First-principles data

r2SCAN predicts that a-InGaZnO4 with interstitial O (at a site where it rests at charge 0 as a peroxide ion, with O bonded to Ga at 1.99 Å, Zn at 2.06 Å, In at 2.30 Å, and O bonded to Zn at 1.99 Å, Zn at 2.20 Å) (remark: a learned potential made the glass; not checked against measurements, and a related check on crystals missed; a single hole may be bound too weakly; one site in one model) has a charge-state transition level (2−/−) under the CBM of 0.88 eV and a charge-state transition level (2−/−) referenced to the VBM of 0.38 eV. HISS gives interstitial O in a non-crystalline In-Ga-Zn mixed oxide (In:Ga:Zn = 1:2:1 by moles of metal) (site relaxing to a peroxide at q = 0, with O–Ga = 1.97 Å and O–Zn = 2.06 Å on one O, O–In = 2.15 and 2.16 Å on the other) (remark: a learned potential made the glass; not checked against measurements, and a related check on crystals missed; one site in one model) a charge-state transition level (2−/0) under the CBM of 1.20 eV and a charge-state transition level (2−/0) referenced to the VBM of 2.52 eV. HISS predicts that a substitutional fluorine impurity (F_O) in amorphous In-Ga-Zn-O of composition In:Ga:Zn = 2:1:1 (O site originally coordinated by two Ga at 1.83 and 1.88 Å and one In at 2.12 Å) (remark: a learned potential made the glass; not checked against measurements; one site in one model) has a charge-state transition level (−/+) under the CBM of -0.59 eV. HISS gives O_i in a-In-Ga-O (In:Ga = 2:1) (site with a peroxide local minimum at q = 0, O–cation distances 2.15 Å (In) and 2.15 Å (In) at one end, 1.93 Å (Ga) and 2.30 Å (In) at the other) (remark: a learned potential made the glass; not checked against measurements, and a related check on crystals missed; one site in one model) a charge-state transition level (2−/0) under the CBM of 0.96 eV and a charge-state transition level (2−/0) referenced to the VBM of 2.53 eV. HISS gives a single O2 molecule in an interstitial position in amorphous 1:2 Ga-Zn oxide (cavity-adjacent position occupied in the 0 charge state by spin-triplet O2, both O atoms uncoordinated by metal) (remark: a learned potential made the glass; not checked against measurements, and a related check on crystals missed; one site in one model) a charge-state transition level (−/0) under the CBM of 1.06 eV. r2SCAN gives a substitutional fluorine impurity (F_O) in amorphous In-Ga-Zn-O of composition In:Ga:Zn = 4:1:1 (O site originally coordinated by four In atoms at 2.12, 2.15, 2.17 and 2.20 Å) (remark: a learned potential made the glass; not checked against measurements; one site in one model; in a larger cell the conduction band may take its electrons; includes a lasting rearrangement of the glass) a charge-state transition level (−/+) under the CBM of -1.28 eV. HISS gives interstitial H in amorphous In-Zn oxide (In:Zn = 1:5) (mean over samples) (remark: a learned potential made the glass; not checked against measurements; some of its traps are shallow in r2SCAN, and may ionise in a larger cell) an energy separation EC − ET for the +1/-1 transition between the lowest-energy sites of the two charge states of -0.48 eV. HSE06 (relaxed in HSE06) gives Cl on O's site in amorphous In-Ga oxide (In:Ga = 3:1) (at an O site originally bonded to In at 2.15 Å, In at 2.16 Å, In at 2.17 Å, In at 2.21 Å) (remark: a learned potential made the glass; not checked against measurements; one site in one model) a charge-state transition level (−/+) under the CBM of -0.73 eV. HISS predicts that molecular O2 trapped interstitially in an amorphous In/Ga/Zn oxide, In:Ga:Zn = 5:1:6 (cavity-adjacent position occupied in the 0 charge state by spin-triplet O2, both O atoms uncoordinated by metal) (remark: a learned potential made the glass; not checked against measurements, and a related check on crystals missed; one site in one model; includes a lasting rearrangement of the glass) has a charge-state transition level (2−/0) under the CBM of 1.02 eV and a charge-state transition level (2−/−) under the CBM of 0.71 eV. HISS gives Cl on O's site in amorphous In-Ga-Zn oxide (In:Ga:Zn = 3:1:1) (at an O site originally bonded to Zn at 2.07 Å, In at 2.12 Å, In at 2.16 Å, In at 2.22 Å) (remark: a learned potential made the glass; not checked against measurements; one site in one model; the ion has left its site, so it's more like an interstitial near a neutral vacancy) a charge-state transition level (−/+) under the CBM of -0.90 eV. r2SCAN predicts that a single O2 molecule in an interstitial position in amorphous 2:1 In-Zn oxide (at a site beside a void where it rests at charge 0 as a triplet O2 molecule, with O bonded to Zn at 2.33 Å, and O bonded to Zn at 2.35 Å) (remark: a learned potential made the glass; not checked against measurements, and a related check on crystals missed; one site in one model; includes a lasting rearrangement of the glass) has a charge-state transition level (2−/0) under the CBM of 0.54 eV, a charge-state transition level (−/0) under the CBM of 0.64 eV and a charge-state transition level (2−/−) under the CBM of 0.43 eV. r2SCAN predicts that a substitutional fluorine impurity (F_O) in amorphous In-Ga-Zn-O of composition In:Ga:Zn = 3:1:2 (O site, first coordination shell in the undefected structure: 3 In at 2.09, 2.10, 2.15 Å) (remark: a learned potential made the glass; not checked against measurements; one site in one model; in a larger cell the conduction band may take its electrons; includes a lasting rearrangement of the glass) has a charge-state transition level (−/+) under the CBM of -0.75 eV.